{"compound": "NbHfC", "space_group": "P3m1", "method": "HSE06", "remark": "doubtful: it includes the strain energy of another functional's geometry", "ΔHf [eV/atom]": -0.66}